First-principles data

According to r²SCAN+rVV10, orthorhombic CuC6N2H4SCl (Ima2) has an electric field gradient (EFG) Vzz at chlorine nuclei of -6.06 ×10²¹ V/m², an EFG asymmetry parameter η at the Cl site of 0.81, a Cl quadrupolar coupling constant CQ (absolute value) of 12.0 MHz and a Cl NQR frequency ν_NQR (highest line) of 6.62 MHz. According to r2SCAN, wurtzite BeTe (P63mc) has an electric field gradient (EFG) Vzz at beryllium nuclei of 0.011 ×10²¹ V/m², an EFG asymmetry parameter η at the Be site of 0.00, a Be quadrupolar coupling constant CQ (absolute value) of 0.015 MHz, a Be NQR frequency ν_NQR (highest line) of 0.007 MHz, an electric field gradient (EFG) Vzz at tellurium nuclei of 1.56 ×10²¹ V/m² and an EFG asymmetry parameter η at the Te site of 0.00. At the r2SCAN level, Ag3VO4 (Pmn21) shows an electric field gradient (EFG) Vzz at vanadium nuclei of -1.05 ×10²¹ V/m², an EFG asymmetry parameter η at the V site of 0.49, a V quadrupolar coupling constant CQ (absolute value) of 1.33 MHz and a V NQR frequency ν_NQR (highest line) of 0.277 MHz. According to r²SCAN+rVV10, monoclinic C5H5CuIN3O2 (P21/c) has an electric field gradient (EFG) Vzz at copper nuclei of -4.98 ×10²¹ V/m², an EFG asymmetry parameter η at the Cu site of 0.32, a Cu quadrupolar coupling constant CQ (absolute value) of 26.5 MHz, a Cu NQR frequency ν_NQR (highest line) of 13.5 MHz, an electric field gradient (EFG) Vzz at iodine nuclei of -25.5 ×10²¹ V/m² and an EFG asymmetry parameter η at the I site of 0.67.